DFT results

formula  case  functional  remark  result
Al(CH3)3 adsorbed on Al-terminated RuAl(100) precovered with 14.9 Al per nm²  1.07 nm² cell  rev-vdW-DF2  this method missed its lab check on clean surfaces; an adsorbed state may be short-lived; the layer is metastable  adsorption energy E$_{ads}$ (negative = bound) -0.59 eV
TiCl$_{4}$ on clean W(110)  undissociated, 0.88 molecules/nm²  rev-vdW-DF2  the same calculation in r2SCAN+rVV10 missed its lab check; at best metastable, as a reacted form is lower in r2SCAN+rVV10  adsorption energy (negative if bound) -3.44 eV
SiH$_{2}$I$_{2}$ on clean anatase TiO$_{2}$(101)  undissociated, 0.86 molecules/nm²  r²SCAN+rVV10  not checked against measurements; at best metastable, as a reacted form is lower in r2SCAN+rVV10  adsorption energy (negative if bound) -0.89 eV
C2H6 adsorbed on bare C54-TiSi2(001)  coverage 0.64 per nm², intact  r²SCAN+rVV10  not checked against measurements; the thin slab distorts; the surface is metastable, as it has a lower form  adsorption energy (negative if bound) -0.43 eV
N$_{2}$H$_{4}$ on NH-precovered Rh(211) (9.4 NH/nm²)  simulation cell of 1.07 nm² in the surface plane  r²SCAN+rVV10//rev-vdW-DF2  the same calculation in rev-vdW-DF2 missed its lab check on clean surfaces; the slab's lower magnetic state isn't used  adsorption energy E$_{ads}$ (negative = bound) -0.92 eV; E$_{ads}$ − E$_{ads}$(clean surface), positive if weaker 1.05 eV
butanal adsorbed on diamond(100)-(2×1), with one H on each dimer atom  undissociated, 0.99 molecules/nm²  rev-vdW-DF2//r²SCAN+rVV10  not checked against measurements  adsorption energy (negative if bound) -0.35 eV
MeNH2 adsorbed on Si0.5Ge0.5(100)-(2×1), with one H on each dimer atom  undissociated, 0.82 molecules/nm²  RPA@PBEsol//r²SCAN+rVV10  not checked against measurements; one random arrangement of the alloy  adsorption energy (negative if bound) -0.22 eV
SiMe3Cl adsorbed on fluorinated monoclinic ZrO2(-111), with 18.0 F per nm²  undissociated, 0.75 molecules/nm²  r²SCAN+rVV10  not checked against measurements; the surface is metastable, as it has a lower form; a bond of the surface opens  adsorption energy (negative if bound) -0.64 eV
MoO$_{2}$I$_{2}$ adsorbed on Mo(110) already carrying 10.7 H adatoms per square nanometre  simulation cell of 1.12 nm² in the surface plane  optB88-vdW//rev-vdW-DF2  the same calculation in rev-vdW-DF2 missed its lab check on clean surfaces; it may split as it lands  adsorption energy E$_{ads}$ (negative = bound) -4.40 eV; E$_{ads}$ − E$_{ads}$(clean surface), positive if weaker 1.74 eV
SiMe4 adsorbed on bare Si(100), with buckled dimers (p(2×2))  undissociated, 0.85 molecules/nm²  ωB97M-V//r²SCAN+rVV10  the same calculation in r2SCAN+rVV10 missed its lab check  adsorption energy (negative if bound) -0.60 eV
MeOH adsorbed on bare amorphous InGaZnO4  coverage 0.86 per nm², intact  HSE06-D3//r²SCAN+rVV10  not checked against measurements; one small patch, and a learned potential made the glass  adsorption energy (negative if bound) -1.50 eV
Si(OEt)4 adsorbed on fluorinated α-Al2O3(0001), with 15.3 bridging F per nm²  undissociated, 0.73 molecules/nm²  RPBE-D3//r²SCAN+rVV10  not checked against measurements  adsorption energy (negative if bound) -0.67 eV
SiH(CH$_{3}$)$_{3}$ on CH$_{3}$-precovered Ir(111) (7.8 CH$_{3}$/nm²)  simulation cell of 1.03 nm² in the surface plane  RPBE//rev-vdW-DF2  the same calculation in rev-vdW-DF2 missed its lab check on clean surfaces  adsorption energy E$_{ads}$ (negative = bound) 0.17 eV
Si(OMe)4 adsorbed on α-cristobalite SiO2(101) with 4.9 single silanols per nm²  undissociated, 0.61 molecules/nm²  HSE06-D3//r²SCAN+rVV10  the same calculation in r2SCAN+rVV10 missed its lab check  adsorption energy (negative if bound) -1.04 eV
Hf(NEtMe)4 adsorbed on bare Ge(100), with buckled dimers (p(2×2))  undissociated, 0.39 molecules/nm²  rev-vdW-DF2//r²SCAN+rVV10  the same calculation in r2SCAN+rVV10 missed its lab check  adsorption energy (negative if bound) -2.00 eV
AlMe2(OiPr) adsorbed on bare MgO(100)  undissociated, 0.71 molecules/nm²  ωB97M-V//r²SCAN+rVV10  not checked against measurements; counts from the monomer, though the vapour can be largely dimers  adsorption energy (negative if bound) -2.69 eV
BCl$_{3}$ adsorption on chlorinated monoclinic HfO$_{2}$($\bar{1}$11) bearing 2.3 μ1-Cl and 6.9 μ2-Cl per nm²  undissociated, 0.76 molecules/nm²  RPBE-D3//r²SCAN+rVV10  not checked against measurements  adsorption energy (negative if bound) -0.30 eV
SiI4 adsorbed on Si-terminated TiSi(210) (axes b < c < a)  -  rev-vdW-DF2  this method missed its lab check; an adsorbate has partly split; some starts fell apart, so it may be short-lived  adsorption energy E$_{ads}$ (negative = bound) -2.93 eV; formation energy E$_{f}$ with respect to gaseous HI, SiH$_{4}$ and H$_{2}$ -5.59 eV
Ru(C6H6)(chd) adsorbed on Ru(10-15) precovered with 11.8 H per nm²  1.69 nm² cell, chd: 1,3-cyclohexadiene  optB88-vdW//rev-vdW-DF2  the same calculation in rev-vdW-DF2 missed its lab check on clean surfaces  adsorption energy E$_{ads}$ (negative = bound) -2.35 eV
chlorine adatom on the clean GaP (110) surface  surface coverage 0.80 /nm²  r²SCAN+rVV10  this method missed its lab check  adsorption energy (negative if bound) -2.59 eV; E$_{ads}$ (vs. ½ Cl$_{2}$) -1.28 eV
Cl adatom on freestanding monolayer MoS$_{2}$  surface coverage 0.72 /nm²  r²SCAN+rVV10  not checked against measurements  adsorption energy (negative if bound) -0.85 eV; E$_{ads}$ (vs. ½ Cl$_{2}$) 0.46 eV
O$_{2}$(ads) on IrSi(011) (b < a < c setting) with outermost Si layer  -  RPBE//rev-vdW-DF2  the same calculation in rev-vdW-DF2 missed its lab check; some starts fell apart, so it may be short-lived  adsorption energy E$_{ads}$ (negative = bound) -1.66 eV; formation energy relative to H$_{2}$O(g) and H$_{2}$(g) 3.06 eV
CoCp2 adsorbed on a free monolayer of h-BN  undissociated, 0.74 molecules/nm²  HSE06-D3//r²SCAN+rVV10  not checked against measurements  adsorption energy (negative if bound) -0.45 eV
HBr* on β-Ga$_{2}$O$_{3}$(010) fluorinated with 2.9 on-top and 8.7 bridging F per nm²  undissociated, 0.73 molecules/nm²  r²SCAN+rVV10 in VASP  not checked against measurements; the surface is metastable, as it has a lower form; at best metastable, as a reacted form is lower in r2SCAN+rVV10  adsorption energy (negative if bound) -0.74 eV
SiHMe3 adsorbed on amorphous Si3N4 with 4.3 NH2 and 4.3 NH per nm²  undissociated, 0.86 molecules/nm²  ωB97M-V//r²SCAN+rVV10  not checked against measurements; one small patch, and a learned potential made the glass; the surface is metastable, as it has a lower form; at best metastable, as a reacted form is lower in r2SCAN+rVV10  adsorption energy (negative if bound) -0.51 eV
HF on AlN(10$\bar{1}$0) with each top-layer Al capped by one F and each top-layer N by one H  undissociated, 1.08 molecules/nm²  r²SCAN+rVV10  not checked against measurements  adsorption energy (negative if bound) -0.56 eV
RuCp2 adsorbed on bare Cu(111)  coverage 1.14 per nm², intact  r²SCAN+rVV10  this method missed its lab check  adsorption energy (negative if bound) -0.78 eV
AlMe2(OiPr) adsorbed on bare NiSi(010), in the setting Pnma, whose b is the shortest axis  undissociated, 0.44 molecules/nm²  rev-vdW-DF2  not checked against measurements; the thin slab distorts; counts from the monomer, though the vapour can be largely dimers; the surface is metastable, as it has a lower form; at best metastable, as a reacted form is lower in r2SCAN+rVV10  adsorption energy (negative if bound) -2.34 eV
CO on the fluorinated (111) surface of bixbyite Y$_{2}$O$_{3}$ carrying 3.1 bridging F atoms per nm²  undissociated, 0.52 molecules/nm²  rev-vdW-DF2//r²SCAN+rVV10  not checked against measurements  adsorption energy (negative if bound) -0.40 eV
CF4 adsorbed on bare cubic TaN(100), distorted  coverage 0.65 per nm², intact  rev-vdW-DF2  the same calculation in r2SCAN+rVV10 missed its lab check; the program warned about an electronic state; the thin slab distorts; the surface is metastable, as it has a lower form; at best metastable, as a reacted form is lower in r2SCAN+rVV10  adsorption energy (negative if bound) -0.18 eV
MgCp2 adsorbed on hydroxylated wurtzite ZnO(10-10), with 3.0 terminal OH, 3.0 bridging OH and 3.0 H2O per nm²  undissociated, 0.75 molecules/nm²  HSE06-D3//r²SCAN+rVV10  not checked against measurements; partly dissociated, with a bond stretched by over 18%; the gap nearly closes, so it's sensitive to the cell and method; a bond of the surface opens  adsorption energy (negative if bound) -1.40 eV